When ordered Ta0.5Nb0.5Fe2 (space group P-3m1, no. 164) is calculated with MACE-MPA-0 (machine-learned potential), the C44 is 40.77 GPa, the Poisson's ratio (Voigt–Reuss–Hill average) is 0.363, the longitudinal sound speed in the polycrystalline material is 4.742 km/s, the isotropic aggregate VS is 2.199 km/s and the Debye temperature from elastic constants is 311.4 K. When V2FeNi3 (space group P4/mmm, no. 123) is calculated with PBEsol, the C44 is 146.6 GPa, the Poisson's ratio (Voigt–Reuss–Hill average) is 0.305, the longitudinal sound speed in the polycrystalline material is 6.531 km/s, the isotropic aggregate VS is 3.458 km/s and the Debye temperature from elastic constants is 514.7 K. We ran EAM (force field) on Pt3Cu5 (space group P4mm, no. 99) and found that its C44 is 80.63 GPa, its Poisson's ratio (Voigt–Reuss–Hill average) is 0.357, its longitudinal sound speed in the polycrystalline material is 3.860 km/s, its isotropic aggregate VS is 1.817 km/s and its Debye temperature from elastic constants is 262.2 K. When W2Mn3Au (space group P6_3/mmc, no. 194) is calculated with MACE-MPA-0 (machine-learned potential), the C44 is 67.86 GPa, the Poisson's ratio (Voigt–Reuss–Hill average) is 0.363, the longitudinal sound speed in the polycrystalline material is 4.991 km/s, the isotropic aggregate VS is 2.318 km/s and the Debye temperature from elastic constants is 323.6 K. When MoRh2 (space group I4/mmm, no. 139) is calculated with MACE-MPA-0 (machine-learned potential), the C44 is 162.3 GPa, the Poisson's ratio (Voigt–Reuss–Hill average) is 0.267, the longitudinal sound speed in the polycrystalline material is 6.152 km/s, the isotropic aggregate VS is 3.471 km/s and the Debye temperature from elastic constants is 469.1 K. When MgGeTe2 (space group P4/mmm, no. 123) is calculated with PET-MAD-S 1.6 (machine-learned potential), the C44 is 27.25 GPa, the Poisson's ratio (Voigt–Reuss–Hill average) is 0.203, the longitudinal sound speed in the polycrystalline material is 4.133 km/s, the isotropic aggregate VS is 2.524 km/s and the Debye temperature from elastic constants is 278.0 K. We ran SevenNet-0 (machine-learned potential) on In4Al3PAs6 (space group R3m, no. 160) and found that its C44 is 18.49 GPa, its Poisson's ratio (Voigt–Reuss–Hill average) is 0.322, its empirically estimated Vickers hardness is 3.262 GPa, its longitudinal sound speed in the polycrystalline material is 4.242 km/s, its isotropic aggregate VS is 2.172 km/s and its Debye temperature from elastic constants is 243.2 K. We ran PET-OMat-S (machine-learned potential) on ReNi2Pd2Cu3 (space group P4mm, no. 99) and found that its C44 is 97.59 GPa, its Poisson's ratio (Voigt–Reuss–Hill average) is 0.363, its longitudinal sound speed in the polycrystalline material is 4.696 km/s, its isotropic aggregate VS is 2.180 km/s and its Debye temperature from elastic constants is 312.2 K. When MnFe3Ni12 (space group P4/mmm) (on the lattice of MnPd3Ni12) is calculated with PET-OMat-S (machine-learned potential), the C44 is 103.7 GPa, the Poisson's ratio (Voigt–Reuss–Hill average) is 0.271, the longitudinal sound speed in the polycrystalline material is 5.428 km/s, the isotropic aggregate VS is 3.044 km/s and the Debye temperature from elastic constants is 442.9 K. We ran PET-OMAD-S (machine-learned potential) on Ag3Al4 (space group R-3m, no. 166) and found that its C44 is 44.85 GPa, its Poisson's ratio (Voigt–Reuss–Hill average) is 0.322, its longitudinal sound speed in the polycrystalline material is 4.829 km/s, its isotropic aggregate VS is 2.476 km/s and its Debye temperature from elastic constants is 326.1 K. We ran PET-OMAD-S (machine-learned potential) on Ta12AlSi5C6 (space group P-62m) and found that its C44 is 172.1 GPa, its Poisson's ratio (Voigt–Reuss–Hill average) is 0.288, its longitudinal sound speed in the polycrystalline material is 5.266 km/s, its isotropic aggregate VS is 2.872 km/s and its Debye temperature from elastic constants is 399.2 K. We ran MACE-MPA-0 (machine-learned potential) on CsGeO6Br (space group P312, no. 149) (with the lattice vectors of CsGeO6I) and found that its C44 is 4.16 GPa, its Poisson's ratio (Voigt–Reuss–Hill average) is 0.318, its longitudinal sound speed in the polycrystalline material is 3.555 km/s, its isotropic aggregate VS is 1.838 km/s and its Debye temperature from elastic constants is 234.1 K.